According to r2SCAN, an O atom (bonded to 2 In and 1 Ga; 3.91 Å from the defect) at interstitial H (charge -1; as H on metal; nearest metals In at 1.9 Å, In at 2.0 Å, Zn at 3.3 Å, Zn at 3.3 Å and Ga at 3.3 Å) in amorphous InGaZnO4 (remark: such values missed their lab check; a learned potential made the glass; usually not the lowest form at this charge) has a quadrupole coupling C_Q of ¹⁷O of -5.01 MHz and a field-gradient asymmetry η of 0.80.